Computed values

At the r2SCAN meta-GGA level, AuGeP (space group R3m) shows a volume of 18.5 Å^3/atom.
At the r2SCAN meta-GGA level, InBiSe2 (space group R-3m) shows an elastic stiffness coefficient c44 of 32.02 GPa, a Poisson's ratio ν_H in the Hill approximation of 0.253, a polycrystalline longitudinal sound velocity of 3.096 km s⁻¹, a S-wave velocity of the polycrystalline material of 1.780 km s⁻¹ and a Debye temperature Θ_D from the average sound velocity of 192.2 K.
At the v2-sregTM level, SnZr2Se5Te (space group Cm) shows a theoretical E_g of 0.15 eV.
According to GGA-PBEsol, SnAgTi6 (space group P-6m2) has a G_VRH of 43.96 GPa, a Young's modulus E in the Hill approximation of 118.1 GPa, an elastic stiffness coefficient c11 of 189.6 GPa, an elastic stiffness coefficient c12 of 107.4 GPa, an elastic stiffness coefficient c13 of 77.48 GPa and an elastic stiffness coefficient c33 of 228.0 GPa.
At the HISS level, InSc2N (space group R-3m) (remark: without LO-TO splitting) shows a highest phonon wavenumber at q = 0 (without LO–TO splitting) of 466 cm-1.
According to optB88-vdW, RbBe2F5 (space group C2) (remark: doubtful: it includes the strain energy of another functional's geometry) has an E_f of -3.42 eV per atom.
According to HSE06 hybrid DFT, NiV2Si2 (space group P4/mbm) has an E_f of -0.49 eV per atom.
At the PET-OMat-S (machine-learned potential) level, Zn2HgCdTe4 (space group Amm2) shows a softest optical mode frequency at q = 0 (negative if unstable) of 24.15 cm-1, a mean phonon thermal conductivity κ_ph at a temperature of 300 K of 2.136 W m⁻¹ K⁻¹ and an isotropic average of the lattice thermal conductivity tensor at 300 K in the absence of isotopic disorder of 2.164 W m⁻¹ K⁻¹.
According to HSE06 hybrid DFT, MgCd5Se3Te3 (space group P3m1) (remark: doubtful: it includes the strain energy of another functional's geometry) has an E_f of -0.74 eV per atom.
At the HSE06 hybrid DFT level, ScY2Al (space group P4/mmm) shows a bulk modulus K of 53 GPa.
At the MACE-MPA-0 (machine-learned potential) level, Mg3Pb3Se5Te (space group P3m1) shows a volume of 34.4 Å^3/atom.
At the HSE06 hybrid DFT level, AlB4N5 (space group R3m) (at 20 GPa) shows a theoretical E_g of 4.07 eV.